| crystal | symmetry | system | functional | remark | result |
|---|---|---|---|---|---|
| m-hafnium dioxide | - | Nb substitutional on Hf next to a Sc substitutional on Hf, charge -1, spin 1/2, about C1 symmetry, nucleus: Sc with 7 O at 2.06 to 2.31 Å, part of the defect, 3.85 Å from the atom with the most spin | HSE06 | not checked against measurements | quadrupole coupling eQVzz/h of ⁴⁵Sc -8.51 MHz; field-gradient asymmetry η 0.88 |
| 4H-SiC | P63mc | Sc on Si's site next to Sc on Si's site, 4H polytype, charge -1, spin 1/2, on the quasi-cubic site of Si and the quasi-cubic site of Si, about C1 symmetry, nucleus: Sc with 4 C at 2.09 to 2.13 Å, part of the defect, 2.12 Å from the atom with the most spin | DD-PBE0 on HSE06 geometries | not checked against measurements; the sign means little, as η is near 1 | quadrupole coupling eQVzz/h of ⁴⁵Sc -11.8 MHz |
| monoclinic zirconium oxide | - | Al substitutional on Zr next to a Sc substitutional on Zr, charge -1, spin 1/2, about C1 symmetry, nucleus: Sc with 7 O at 2.06 to 2.37 Å, part of the defect, 2.37 Å from the atom with the most spin | PBEsol on HSE06 geometries | not checked against measurements; this charge is never the stable one | quadrupole coupling eQVzz/h of ⁴⁵Sc -15.1 MHz |